diamond cubic silicon, I at a substitutional site, net charge: +2, unpaired electrons: 1
functional: r²SCAN + T-matrix
remark: not checked against measurements; leaves out scattering by the defect's spin or reorientation
lowest resonant phonon-scattering frequency (sharp or broad, from the scattering phase shifts): 2.2 THz

H-transfer step from adsorbed BH₂Cl to the Mo(111) surface, BH₂Cl* → BHCl* + H*
functional: harmonic transition-state theory on optB88-vdW//rev-vdW-DF2
remark: the same calculation in rev-vdW-DF2 missed its lab check on barriers; the barrier may be far too high, as the path may not begin at the reactant's lowest pose; a reactant or product has no intact minimum
log10 of the forward rate constant in s⁻¹ (200 °C): 8.1
log10 of the forward rate constant in s⁻¹ (300 °C): 9.0
log10 of the forward rate constant in s⁻¹ (400 °C): 9.6